Calculated properties

Mo1 Nb1 W6 in P4/mmm, #123, neutral missing Mo atom (V_Mo), supercell size: 32 atoms / DFT (PBEsol) / density of states within about 0.4 eV of the Fermi level 0.514 states/eV per atom
Al2 C1 Ti6 in Fm-3m, #225 / DFT (PBEsol) / density of states within about 0.4 eV of the Fermi level 1.067 states/eV per atom / spin polarisation near the Fermi level -4.31 % / largest spin moment on one atom 0.149 μB
F5 Pd2 in P-1, #2 / BEEF-vdW / density of states within about 0.4 eV of the Fermi level 0.494 states/eV per atom
As1 La2 Te1 in R-3m, #166, Pb on the As site (Pb_As), x_Pb = 25% / r2SCAN+SOC / density of states within about 0.4 eV of the Fermi level 0.402 states/eV per atom
Ag5 Au1 Zn6 in P-1, #2, neutral missing Ag atom (V_Ag) (site 1 of 3), supercell size: 24 atoms / r2SCAN meta-GGA (remark: doubtful: the k-mesh, or the interpolation on it, may be too coarse) / density of states within about 0.4 eV of the Fermi level 0.254 states/eV per atom
hexagonal WC in P-6m2, #187 / rev-vdW-DF2 / density of states within about 0.4 eV of the Fermi level 0.155 states/eV per atom
Ge3 Sr1 Zn4 in P4/mmm, #123, Hf on the Sr site (Hf_Sr), x_Hf = 25% / BEEF-vdW / density of states within about 0.4 eV of the Fermi level 0.262 states/eV per atom
Ta2Pd in Fmmm, neutral Ta-on-Pd antisite, 27-atom cell / r2SCAN-L / density of states within about 0.4 eV of the Fermi level 0.839 states/eV per atom